r2SCAN meta-GGA predicts that a (10-1)-oriented surface of Sc2Si2O7 (scandium disilicate) (P-1, no. 2) has an E_surf of 1.2 J/m².
r2SCAN meta-GGA predicts that Sc3Ga5O12(10-1) (Cm, no. 8) has an E_surf of 1.0 J/m².
r2SCAN+rVV10 gives SrGa(HAsO4)(AsO4)·2H2O(001) (P2_1, no. 4) an E_surf of 0.8 J/m².
r2SCAN meta-GGA predicts that the (100) surface of Hf4NiIr (I422) has an E_surf of 2.0 J/m².
r2SCAN+rVV10 predicts that a (010)-oriented surface of C3S2 (carbon subsulfide) (Cmce, no. 64) has an E_surf of 0.1 J/m².
r2SCAN+rVV10 predicts that AgCuIn2Sn2S8(100) (C222_1, no. 20) (remark: may be polar) has an E_surf of 0.7 J/m².
r2SCAN meta-GGA predicts that CuMgInTe3(51-2) (Cm, no. 8) has an E_surf of 0.4 J/m².
r2SCAN+rVV10 predicts that a (0001)-oriented surface of Cu5Si (pentacopper silicide) (P-62m, no. 189) has an E_surf of 1.7 J/m².
r2SCAN meta-GGA predicts that the (010) surface of TiTaN (Cmmm) has an E_surf of 2.7 J/m².
r2SCAN+rVV10 gives YbIn2(10-11) (P6_3/mmc, no. 194) an E_surf of 1.1 J/m².
r2SCAN+rVV10 gives arsenopyrite iron sulfarsenide(100) (no spin) an E_surf of 1.6 J/m².
r2SCAN meta-GGA predicts that the (13-3) surface of Mg2NbN3 (C2/c) has an E_surf of 1.2 J/m².